Calculated properties

r²SCAN+D4 predicts that a neutral N vacancy (site 1 of 3) in In2GaN3 (P-4m2) (48-atom cell, from the pure elements) has an E_f of 2.46 eV.
SCAN+rVV10 predicts that a neutral Sc interstitial in ScPt2Zn (#194) (32-atom supercell, elemental reference states) (remark: doubtful: it includes the strain energy of another functional's geometry) has an E_f of -1.88 eV.
r²SCAN+SOC predicts that a neutral vacancy on the N sublattice (next to 6 Ti) in Ti4NbCN4 (#139) (50-atom supercell, elemental reference states) (remark: doubtful: it includes the strain energy of another functional's geometry) has an E_f of 2.94 eV.
BEEF-vdW predicts that a neutral vacancy on the Zn sublattice in SrZn4Si3 (#123) (32-atom supercell, elemental reference states) (remark: doubtful: it includes the strain energy of another functional's geometry) has an E_f of 0.45 eV.
DFT (r2SCAN) predicts that a neutral Cr-on-Co antisite defect in CrMnCoSi (#216) (32-atom supercell, elemental reference states) (remark: doubtful: the cell may not be fully relaxed) has an E_f of 0.46 eV.
r²SCAN+D3(BJ)-ATM predicts that a neutral As-on-Sb antisite defect in In6PAs3Sb2 (#115) (24-atom supercell, elemental reference states) has an E_f of -0.40 eV.
rMS-RPBEl predicts that a neutral Ra-on-Hf antisite defect in RaHfO3 (#221) (35-atom supercell, elemental reference states) (remark: doubtful: it includes the strain energy of another functional's geometry) has an E_f of 11.46 eV.
r²SCAN+rVV10 gives a neutral Ta-on-Co antisite defect in TaRhCoZn (#216) (32-atom supercell, elemental reference states) (remark: doubtful) an E_f of 1.24 eV.
hybrid DFT (HSE06) gives a neutral vacancy on the Pd sublattice (site 2 of 2) in PtPd3Se8 (#12) (36-atom supercell, elemental reference states) (remark: doubtful: it includes the strain energy of another functional's geometry) an E_f of 2.05 eV.
DFT-PBEsol gives a neutral Al-on-Ti antisite defect in Ti2TaNi2Al5 (#127) (40-atom supercell, elemental reference states) an E_f of 0.50 eV.
DFT (LDA) gives a neutral vacancy on the Mn sublattice in Mg3MnN3 (#63) (28-atom supercell, elemental reference states) (remark: doubtful: it includes the strain energy of another functional's geometry) an E_f of 3.85 eV.
DFT-PBEsol predicts that a neutral vacancy on the Pt sublattice (site 4 of 4) in Pt9CuIn2 (#123) (24-atom supercell, elemental reference states) has an E_f of 1.11 eV.